First-principles data

compound & space group & system & theory & remark & result \\
\hline
V_O defect in the interface region of a-Al₂O₃ on a-InGaZn₄O₇ & - & 1.0 Å into the amorphous InGaZn4O7 from interface 1, at a site bonded to 1 Al + 2 Ga + 1 Zn & HISS & one site in one model; shallow levels aren't counted; a lower structure may be missing & stable charge with the Fermi level at the VBM of amorphous InGaZn4O7 2 e; stable charge with the Fermi level at the CBM of amorphous InGaZn4O7 0.00 e \\
beta-gallium sesquioxide & C2/m & Brᵢ, in the lowest form on its migration path & PBEsol & not checked against measurements & lowest principal value of the elastic dipole (positive if it expands the crystal) (charge +1, Fermi level at the valence band top) 17.8 eV; middle principal value of the elastic dipole (positive if it expands the crystal) (charge +1, Fermi level at the valence band top) 19.6 eV; highest principal value of the elastic dipole (positive if it expands the crystal) (charge +1, Fermi level at the valence band top) 38.6 eV \\
adsorbed Al(CH₃CH(CH₂)CH₃)F on Al₃Ti(110) with Al termination & - & - & rev-vdW-DF2 & this method missed its lab check & formation energy (against Al(s), CH4(g), HF(g) and H2(g)) -0.16 eV \\
amorphous In-Ga-Zn oxide (In:Ga:Zn = 1:1:4) & - & Zn atom (bonded to 5 O; to 4 O without the defect; 2.35 Å from the defect) at interstitial H (charge +1; as a hydroxyl; nearest metals Zn at 2.3 Å, Ga at 2.4 Å, Ga at 2.7 Å, Zn at 2.8 Å and Zn at 3.2 Å) & r²SCAN & not checked against measurements; a learned potential made the glass; includes a lasting rearrangement of the glass; without the cell's charged background, about 0.2 eV higher per unit of positive charge; with the core hole its sign may differ & initial-state Zn 1s binding-energy shift (relative to its element's mean in the defect-free film) -0.11 eV; initial-state Zn 1s binding-energy shift (relative to the same atom without the defect) -0.05 eV \\
trisilylamine adsorbed on bare TiN(111), ending in Ti & - & coverage 1.08 per nm², intact & r2SCAN+rVV10 & may include a change of the slab's magnetic state; the slab's magnetism is unchecked; the slab's magnetism is probably much exaggerated; at best metastable, as a reacted form is lower in r2SCAN+rVV10 & deformation energy of the surface 0.11 eV; deformation energy of the adsorbate 4.44 eV; interaction energy of the deformed adsorbate and surface -11.30 eV; nonlocal dispersion term of the adsorption energy -0.69 eV \\
tetragonal (P42/nmc) ZrO2 with La on 12.5% of the cation sites, Ce on 6.25% of the cation sites and compensating vacancies on 3.12% of the O sites & - & stress-free, one quasi-random Zr26La4Ce2O62 cell & r²SCAN & the same calculation in r2SCAN+rVV10 missed its lab check; the polar phase is strongly distorted; the tetragonal cell is distorted, and is tetragonal only on average & energy relative to the polar Pca21 phase -17.7 meV per formula unit \\
amorphous InGaZnO4 & - & O atom (bonded to 3 In and 1 Ga; 2.88 Å from the defect) at an O vacancy (charge +2; the missing O was bonded to 3 In and 1 Ga; nearest metals Ga at 2.2 Å, In at 2.2 Å, In at 2.3 Å, In at 2.6 Å and Ga at 3.4 Å) & r²SCAN & such values missed their lab check; a learned potential made the glass & quadrupole coupling C_Q of ¹⁷O 3.03 MHz; field-gradient asymmetry η 0.75 \\
gaseous InMe2Br & - & name: bromodimethylindium & ωB97X-D3(BJ) & - & zero-point energy 1.968 eV \\
CO₂* → CO* + O* on Rh(111) at a CO precoverage of 9.9 nm⁻² & - & 1.01 nm² cell & RPBE//rev-vdW-DF2 & not checked against measurements & reaction energy (each species adsorbed separately) 0.86 eV \\
adsorbate-free Mo(110) & - & C atom (in CH3In; bonded to 3 H and In) of reacted InMe3 (split into CH3In (on Mo) and 2 × CH3 (on Mo)), coverage 0.89 per nm² & r2SCAN+rVV10 & other products may be lower & bond length C-H 1.09 Å; bond length C-In 2.16 Å; height above the adsorbate-free surface's top heavy atom 4.4 Å \\
antipolar orthorhombic (Pbca) Hf0.5Zr0.5O2 with Ti on 6.25% of the cation sites & - & clamped to the polar phase's (001) plane at +3% biaxial strain, in its own lowest orientation, one quasi-random Hf15Zr15Ti2O64 cell & r2SCAN+rVV10 & - & effective coordination number of O 3.4; mean bond length of O 2.148 Å \\
amorphous SiO2 with 4.1 OH per nm², carrying the product of O-H* + MoOCl4 → O-MoOCl3* + HCl & - & reaction MoOCl3* + H2 → MoHOCl2* + HCl, 1.45 nm² cell & r2SCAN+rVV10 & one patch of a glass that a learned potential made; the slab has a lower form & length of the new Mo-H bond in the product 1.69 Å \\
O vacancy near the interface of SiO₂ on a Si₀.₅Ge₀.₅(001) layer strained to the Si lattice & - & 0.7 Å into the amorphous SiO2 from interface 2, at a site bonded to 2 Si & HSE06 & one site in one model; includes a wider rearrangement of the stack; the carrier is trapped on other atoms nearby; not converged with the cell's size; this method missed its lab check & effective correlation energy U (charge -1) -1.20 eV \\
a-HfO₂ (6.7 OH/nm²) & - & reaction [C4H9S]* + Hf(NMe2)4 → NMe2* + [C4H9S]Hf(NMe2)3 (Hf(NMe2)4 = tetrakis(dimethylamido)hafnium) at a full inhibitor layer of butanethiol (bound by BuSH + OH* → C4H9S* + H2O; 3.3 per nm²), less one molecule per cell,, 1.19 nm² cell, gas at 10 Pa & transition-state theory on rev-vdW-DF2//r2SCAN+rVV10 & not checked against measurements; from a constrained structure, not a true saddle; in the adsorbed product the ligand only bridges to the surface; one patch of a glass that a learned potential made; other bonds change too; the products lie above the transition state; the top may be a constrained point on the way into the layer; with estimated vibrations & log10 of the net rate per site in s⁻¹, ignoring competing reactions (150 °C) -2.7; log10 of the net rate per site in s⁻¹, ignoring competing reactions (250 °C) -2.8; log10 of the net rate per site in s⁻¹, ignoring competing reactions (350 °C) -2.9 \\
gaseous TiCl3(OAc) & - & name: (acetato)trichlorotitanium & ωB97M-V//ωB97X-D3(BJ) & not checked against measurements & vertical ionization energy 11.16 eV; adiabatic ionization energy 10.22 eV; vertical electron affinity 2.32 eV; adiabatic electron affinity 2.90 eV; anion vertical detachment energy 3.38 eV \\
SiH3(NMe2) adsorbed on bare wurtzite ZnO(10-10) & - & coverage 0.75 per nm², reacted: split into SiC2H8N (on O and Zn) and H (on Zn), 1 Si-H bond opened & ωB97M-V//r2SCAN+rVV10 & not checked against measurements; other products may be lower & reactive adsorption energy from the gas (negative if exothermic) -2.81 eV \\
the gas-phase ion-pair formation e⁻ + SO2 → SO⁺ + O⁻ + e⁻ & - & - & CCSD(T)//ωB97X-D3(BJ) & not checked against measurements & thermochemical threshold energy at 0 K 14.38 eV \\
clean ruthenium (0001) surface & - & reaction Hf(OtBu)4 → Hf(OtBu)3* + OtBu* (Hf(OtBu)4 = tetrakis(tert-butoxo)hafnium) at a full inhibitor layer of pyridine (bound by pyridine → pyridine*; 2.5 per nm²), less one molecule per cell,, 1.57 nm² cell, gas at 10 Pa & transition-state theory on optB88-vdW//r2SCAN+rVV10 & not checked against measurements; from a constrained structure, not a true saddle; with estimated vibrations & log10 of the rate constant of the reaction from the adsorbed state in s⁻¹ (250 °C) 3.5 \\
amorphous MoO3 with 4.1 OH per nm² (a model of molybdenum's native oxide) & - & reaction [C4H9S]* + HfCl4 → Cl* + [C4H9S]HfCl3 at a full inhibitor layer of butanethiol (bound by BuSH + OH* → C4H9S* + H2O; 4.1 per nm²), less one molecule per cell,, 1.46 nm² cell, gas at 10 Pa & transition-state theory on optB88-vdW//r2SCAN+rVV10 & not checked against measurements; no saddle was found; one patch of a glass that a learned potential made; the products lie above the transition state; with estimated vibrations & log10 of the net rate per site in s⁻¹, ignoring competing reactions (150 °C) -6.3; log10 of the net rate per site in s⁻¹, ignoring competing reactions (250 °C) -2.0; log10 of the net rate per site in s⁻¹, ignoring competing reactions (350 °C) -0.6 \\
RP-phase Sr₂HfO₄ & - & stress-free, space group P42/ncm, the ideal Ruddlesden-Popper cell's axes a ≤ b & PBEsol & the same calculation in r2SCAN+rVV10 missed its lab check & soft-mode frequency along a 131 cm-1; soft-mode frequency along b 131 cm-1; soft-mode frequency along c 156 cm-1; soft-mode share of the ionic permittivity along a 0.12; soft-mode share of the ionic permittivity along b 0.12; soft-mode share of the ionic permittivity along c 0.23 \\
bare Pt(111) & - & one impact of a neutral 14.3 eV Xe atom, incident at 45° from the normal, on a line that passes 0.89 Å from Pt at the top and 1.11 Å from Pt at the top, slab at 0 K & r2SCAN molecular dynamics & one trajectory, not a mean & greatest depth of the Xe (below the host's highest atom, negative above it) -1.77 Å; closest approach of the projectile to any Pt atom 1.95 Å; greatest recoil energy of any of the slab's Pt atoms 6.02 eV \\
hexagonal gallium mononitride & - & P_{N}-Va_{N} pair, charge 0, spin 1/2, about Cs symmetry & HSE06 & - & net spin on all the Ga atoms 0.64 electrons; net spin on all the N atoms 0.36 electrons; net spin on all the P atoms -0.01 electrons \\
gas-phase ion-pair formation e⁻ + Mo(tBu)F5 → MoF5⁻ + tBu⁺ + e⁻ & - & - & B2GP-PLYP-D3(BJ)//ωB97X-D3(BJ) & not checked against measurements & thermochemical threshold energy at 0 K 4.54 eV \\
cubic gallium monoarsenide & - & Ga_{As}, charge +1, spin 3/2, about Td symmetry, nucleus: Ga with 4 As at 2.45 to 2.46 Å, 4.72 Å from the atom with the most spin, mean of 12 alike & PBEsol on HSE06 geometries & the ground state is unsure & net spin on the atom (in its Voronoi cell) 0.000 electrons \\